Calculated properties

AlCu2Pt (#12), (010) slab, film 6.9 angstroms in thickness by HSE06 (remark: doubtful) => density of states within about 0.2 eV of the Fermi energy 0.278 states/eV per atom
Au3Ni4 (#139) by HSE06 (remark: doubtful: the cells may be in different spin or electronic states, so their differences needn't come from the stated change) => density of states within about 0.2 eV of the Fermi energy 0.266 states/eV per atom, spin polarization around the Fermi energy -30.39 %, maximum local spin moment 0.846 μ_B